{"formula": "polar Pca2₁ phase of Hf₀.₅Zr₀.₅O₂ with 3.12 cat.% Mg and compensating vacancies on 1.56% of O sites", "case": "clamped to the polar phase's (001) plane at 0% biaxial strain, in its own lowest orientation, one quasi-random Zr16Hf15MgO63 cell", "xc": "PBEsol", "remark": "not checked against measurements", "energy relative to the polar Pca21 film [meV per formula unit]": 0.0}
{"formula": "antipolar orthorhombic (Pbca) Hf₀.₅Zr₀.₅O₂ doped with 3.12 cat.% Ca, charge-compensated by oxygen vacancies on 1.56% of the O sites", "case": "clamped to the polar phase's (001) plane at -2% biaxial strain, in its own lowest orientation, one quasi-random Zr16Hf15CaO63 cell", "xc": "HSE06 on r²SCAN+rVV10 geometries", "remark": "not checked against measurements", "energy relative to the polar Pca21 film [meV per formula unit]": -43.7}
{"formula": "antipolar orthorhombic (Pbca) Hf₀.₅Zr₀.₅O₂ doped with 6.25 cat.% Y, charge-compensated by oxygen vacancies on 1.56% of the O sites", "case": "clamped to the polar phase's (001) plane at -2% biaxial strain, in its own lowest orientation, one quasi-random Hf15Zr15Y2O63 cell", "xc": "r²SCAN+rVV10", "remark": "not checked against measurements", "energy relative to the polar Pca21 film [meV per formula unit]": -43.5}
{"formula": "Ce-doped antipolar orthorhombic Pbca Hf₀.₅Zr₀.₅O₂ with 6.25% of the cation sites occupied by Ce", "case": "clamped to the polar phase's (111) plane at 0% biaxial strain, in its own lowest orientation, one quasi-random Hf15Zr15Ce2O64 cell", "xc": "r²SCAN+rVV10", "remark": "not checked against measurements", "energy relative to the polar Pca21 film [meV per formula unit]": -12.0}
{"formula": "m-phase ZrO₂ (P21/c) with a titanium content of 6.25% of all cations", "case": "clamped to the polar phase's (111) plane at +1% biaxial strain, in its own lowest orientation, one quasi-random Zr30Ti2O64 cell", "xc": "r2SCAN", "remark": "not checked against measurements", "energy relative to the polar Pca21 film [meV per formula unit]": 16.9}
{"formula": "tetragonal (P42/nmc) HfO2", "case": "clamped to the polar phase's (001) plane at -3% biaxial strain, in its own lowest orientation", "xc": "HSE06 on r²SCAN+rVV10 geometries", "remark": "the same calculation in r2SCAN+rVV10 missed its lab check", "energy relative to the polar Pca21 film [meV per formula unit]": 32.7}
{"formula": "antipolar orthorhombic (Pbca) ZrO2 with Y on 6.25% of the cation sites and compensating vacancies on 1.56% of the O sites", "case": "clamped to the polar phase's (111) plane at -3% biaxial strain, in its own lowest orientation, one quasi-random Zr30Y2O63 cell", "xc": "PBEsol", "remark": "not checked against measurements", "energy relative to the polar Pca21 film [meV per formula unit]": -6.7}
{"formula": "antipolar orthorhombic (Pbca) ZrO₂ doped with 6.25 cat.% Al, charge-compensated by oxygen vacancies on 1.56% of the O sites", "case": "clamped to the polar phase's (111) plane at -1% biaxial strain, in its own lowest orientation, one quasi-random Zr30Al2O63 cell", "xc": "r2SCAN", "remark": "not checked against measurements; the polar phase is strongly distorted", "energy relative to the polar Pca21 film [meV per formula unit]": 6.5}
{"formula": "antipolar orthorhombic (Pbca) ZrO₂ doped with 3.12 cat.% Sr, charge-compensated by oxygen vacancies on 1.56% of the O sites", "case": "clamped to the polar phase's (111) plane at +3% biaxial strain, in its own lowest orientation, one quasi-random Zr31SrO63 cell", "xc": "PBEsol", "remark": "not checked against measurements", "energy relative to the polar Pca21 film [meV per formula unit]": 5.2}
{"formula": "barium-doped ZrO₂, monoclinic P21/c polymorph, 3.12% cation-site substitution, 1.56% of O sites vacant as compensation", "case": "clamped to the polar phase's (001) plane at +3% biaxial strain, in its own lowest orientation, one quasi-random Zr31BaO63 cell", "xc": "PBEsol", "remark": "not checked against measurements", "energy relative to the polar Pca21 film [meV per formula unit]": -92.4}
{"formula": "antipolar o-phase of Hf₀.₅Zr₀.₅O₂ with space group P 2_1/b 2_1/c 2_1/a (Pbca)", "case": "clamped to the polar phase's (001) plane at -2% biaxial strain, in its own lowest orientation, one quasi-random Hf16Zr16O64 cell", "xc": "HSE06 on r²SCAN+rVV10 geometries", "remark": "not checked against measurements", "energy relative to the polar Pca21 film [meV per formula unit]": -44.2}
{"formula": "monoclinic (P21/c) ZrO2 with Ca on 3.12% of the cation sites and compensating vacancies on 1.56% of the O sites", "case": "clamped to the polar phase's (111) plane at +1% biaxial strain, in its own lowest orientation, one quasi-random Zr31CaO63 cell", "xc": "HSE06 on r²SCAN+rVV10 geometries", "remark": "not checked against measurements", "energy relative to the polar Pca21 film [meV per formula unit]": 25.6}
{"formula": "tetragonal (P42/nmc) Hf0.5Zr0.5O2 with Si on 6.25% of the cation sites", "case": "clamped to the polar phase's (111) plane at -2% biaxial strain, in its own lowest orientation, one quasi-random Hf15Zr15Si2O64 cell", "xc": "r2SCAN", "remark": "the same calculation in r2SCAN+rVV10 missed its lab check; the tetragonal cell is distorted, and is tetragonal only on average", "energy relative to the polar Pca21 film [meV per formula unit]": -61.3}
{"formula": "antipolar orthorhombic (Pbca) Hf₀.₅Zr₀.₅O₂ doped with 6.25 cat.% La, charge-compensated by oxygen vacancies on 1.56% of the O sites", "case": "clamped to the polar phase's (001) plane at +1% biaxial strain, in its own lowest orientation, one quasi-random Hf15Zr15La2O63 cell", "xc": "r2SCAN", "remark": "not checked against measurements", "energy relative to the polar Pca21 film [meV per formula unit]": -8.0}
{"formula": "polar Pca2₁ phase of Hf₀.₅Zr₀.₅O₂ with 6.25 cat.% Sc and compensating vacancies on 1.56% of O sites", "case": "clamped to the polar phase's (111) plane at -2% biaxial strain, in its own lowest orientation, one quasi-random Hf15Zr15Sc2O63 cell", "xc": "PBEsol", "remark": "not checked against measurements", "energy relative to the polar Pca21 film [meV per formula unit]": -1.0}
{"formula": "antipolar orthorhombic (Pbca) HfO2 with Ba on 3.12% of the cation sites and compensating vacancies on 1.56% of the O sites", "case": "clamped to the polar phase's (001) plane at -1% biaxial strain, in its own lowest orientation, one quasi-random Hf31BaO63 cell", "xc": "r2SCAN", "remark": "not checked against measurements", "energy relative to the polar Pca21 film [meV per formula unit]": -22.6}
{"formula": "m-phase ZrO₂ (P21/c) with a cerium content of 6.25% of all cations", "case": "clamped to the polar phase's (111) plane at -3% biaxial strain, in its own lowest orientation, one quasi-random Zr30Ce2O64 cell", "xc": "HSE06 on r²SCAN+rVV10 geometries", "remark": "not checked against measurements", "energy relative to the polar Pca21 film [meV per formula unit]": 7.5}
{"formula": "Ti-doped antipolar orthorhombic Pbca Hf₀.₅Zr₀.₅O₂ with 6.25% of the cation sites occupied by Ti", "case": "clamped to the polar phase's (111) plane at -1% biaxial strain, in its own lowest orientation, one quasi-random Hf15Zr15Ti2O64 cell", "xc": "PBEsol", "remark": "not checked against measurements", "energy relative to the polar Pca21 film [meV per formula unit]": -15.7}
{"formula": "Ge-substituted Pca2₁ ZrO₂, 6.25% of cation sites", "case": "clamped to the polar phase's (001) plane at -3% biaxial strain, in its own lowest orientation, one quasi-random Zr30Ge2O64 cell", "xc": "HSE06 on r²SCAN+rVV10 geometries", "remark": "not checked against measurements", "energy relative to the polar Pca21 film [meV per formula unit]": -51.4}
{"formula": "polar Pca2₁ phase of HfO₂ with 3.12 cat.% Sr and compensating vacancies on 1.56% of O sites", "case": "clamped to the polar phase's (001) plane at +1% biaxial strain, in its own lowest orientation, one quasi-random Hf31SrO63 cell", "xc": "r²SCAN+rVV10", "remark": "not checked against measurements", "energy relative to the polar Pca21 film [meV per formula unit]": -5.8}
{"formula": "tetragonal (P42/nmc) HfO₂ doped with 6.25 at.% Ti (cation basis)", "case": "clamped to the polar phase's (111) plane at +3% biaxial strain, in its own lowest orientation, one quasi-random Hf30Ti2O64 cell", "xc": "LDA", "remark": "the same calculation in r2SCAN+rVV10 missed its lab check; the tetragonal cell is distorted, and is tetragonal only on average", "energy relative to the polar Pca21 film [meV per formula unit]": 13.4}
{"formula": "m-phase HfO₂ (P21/c) with a silicon content of 6.25% of all cations", "case": "clamped to the polar phase's (001) plane at -3% biaxial strain, in its own lowest orientation, one quasi-random Hf30Si2O64 cell", "xc": "PBEsol", "remark": "not checked against measurements", "energy relative to the polar Pca21 film [meV per formula unit]": -55.3}
{"formula": "HfO₂ in the orthorhombic Pbcn structure with 6.25% Ce substitution on the cation sublattice", "case": "clamped to the polar phase's (001) plane at -1% biaxial strain, in its own lowest orientation, one quasi-random Hf30Ce2O64 cell", "xc": "HSE06 on r²SCAN+rVV10 geometries", "remark": "not checked against measurements", "energy relative to the polar Pca21 film [meV per formula unit]": -13.3}
{"formula": "ZrO₂ + 6.25 at.% Y + 6.25 at.% Ta (cation basis), orthorhombic Pbca, antipolar", "case": "clamped to the polar phase's (001) plane at -2% biaxial strain, in its own lowest orientation, one quasi-random Zr28Y2Ta2O64 cell", "xc": "HSE06 on r²SCAN+rVV10 geometries", "remark": "not checked against measurements", "energy relative to the polar Pca21 film [meV per formula unit]": -33.5}